[transition-state theory on rev-vdW-DF2//r²SCAN+rVV10 (no better than guessing on published processes)] bare Ru(0001) surface relative to the GaN(0001) surface with OH on three quarters of its outermost Ga atoms and H2O on the remainder, initial uptake of RuO4 with no inhibitor, 10 Pa precursor partial pressure (remark: this method missed its lab check on sticking probabilities; first steps on ideal surfaces, not a film's selectivity; the limits are for a further step that takes 1 s or no time; the slab has a lower form; this approach missed its lab check on selectivity; uptake on GaN is rough; uptake on Ru(0001) may be too high): lower bound on the uptake rate on Ru(0001) relative to that on GaN at 150 °C, as log10 = 12.5, lower bound on the uptake rate on Ru(0001) relative to that on GaN at 250 °C, as log10 = 11.0, lower bound on the uptake rate on Ru(0001) relative to that on GaN at 350 °C, as log10 = 10.0, upper limit of log10 of the uptake rate on Ru(0001) over that on GaN at 150 °C = 23.3, upper limit of log10 of the uptake rate on Ru(0001) over that on GaN at 250 °C = 22.1, upper limit of log10 of the uptake rate on Ru(0001) over that on GaN at 350 °C = 21.3